Calculated properties

Compound  Symmetry  System  Theory  Calculated E<sub>P</sub> at the smallest direct gap [eV]
Sb<sub>2</sub>O<sub>5</sub>  C2/c  gap: G0W0, wavelength: 589, thickness: 500  DFT (r2SCAN)  0.00
Zn<sub>2</sub>TeSe  P-4m2  gap: G0W0, wavelength: 480, thickness: 500  DFT (r2SCAN)  5.87
V<sub>2</sub>MgSe<sub>3</sub>  P6<sub>3</sub>/mcm  gap: HSE06, wavelength: 589, thickness: 500  r2SCAN+rVV10  0.03
Rb5GeO3(NH)(NH2)  P-1  gap: HSE06, wavelength: 589, thickness: 500  DFT (r2SCAN)  0.00